With r²SCAN, we obtain for ZrGa2Al3 [P-4m2, No. 115] a density of states within about 0.4 eV of the Fermi level of 0.365 states/eV per atom and a highest zone-centre vibration of the computed cell of 331.5 cm⁻¹.
With HISS, we obtain for BaSrBi10 [C2/m, No. 12] (+6.75% shear strain between [010] and [100]) (remark: doubtful: it relaxed to a cell whose proportions differ from the given one's by over 8%) a density of states within about 0.4 eV of the Fermi level of 0.343 states/eV per atom, an energy relative to the unstrained cell of 6.095 meV/atom and a shear stress of 0.835 GPa.
With r²SCAN, we obtain for Zr4AuIn [P2/m, No. 10] a density of states within about 0.4 eV of the Fermi level of 0.868 states/eV per atom and a highest zone-centre vibration of the computed cell of 216.3 cm⁻¹.
With HSE, we obtain for TaIrPtAl [R3m, No. 160] (on the lattice of TaIrCoAl) a density of states within about 0.4 eV of the Fermi level of 0.625 states/eV per atom.
With PBEsol+SOC, we obtain for Ba3Fe2PbSe9 [P-3m1, No. 164] a density of states within about 0.4 eV of the Fermi level of 0.783 states/eV per atom, a largest spin moment on one atom of 2.491 μB and a largest orbital moment on one atom, in size of 0.109 μB.
With DFT-LDA, we obtain for InAl2N2P [Cm, No. 8] a density of states within about 0.4 eV of the Fermi level of 0.073 states/eV per atom.
With WC, we obtain for Ti3NbRu [R3m] a density of states within about 0.4 eV of the Fermi level of 1.098 states/eV per atom.
With r2SCAN+D3(BJ), we obtain for TiRe3S6Te2 [P3m1] a density of states within about 0.4 eV of the Fermi level of 0.606 states/eV per atom, a spin polarisation near the Fermi level of 13.33 % and a largest spin moment on one atom of 0.528 μB.